zinc-blende ZnS in F-43m, #216 (+0.8% uniaxial strain along [111]) was studied in PBEsol, where its energy difference ΔE with respect to the unstrained lattice equals 0.396 meV/atom and its applied uniaxial stress (σ > 0 for tension) equals 0.967 GPa.

Within PBE, Cl3Cs2I3Sn2 in P-4m2, #115 (remark: doubtful: the gap is so narrow that the bands may be inverted) is found to have a hole effective mass mh* harmonically averaged over directions of 0.036 m0.

B3N4Sb in Pmm2, #25 was studied in LDA, where its electronic density of states near the Fermi level (within about 0.2 eV) equals 0.209 states/eV per atom.

ordered SnS1.5Se0.5 in P3m1, #156 was studied in GW (G₀W₀@PBE), where its calculated bandgap energy equals 1.46 eV.